Simulation summary

We ran ωB97M-V//ωB97X-D3(BJ) on gaseous BOBr (name: bromooxoboron) and found that its B-centred 2s character of the orbital holding the additional electron in the structurally relaxed anion is 37 %, its Br-centred 4p character of the orbital holding the additional electron in the structurally relaxed anion is 25 %, its B-centred 2p character of the orbital holding the additional electron in the structurally relaxed anion is 18 %, its O-centred 2p character of the orbital holding the additional electron in the structurally relaxed anion is 11 %, its portion of the geometry-optimised anion's extra-electron orbital falling outside the shells occupied in the free atoms is 8 % and its r_rms (added-electron orbital, anion at its optimized geometry) is 1.9 Å.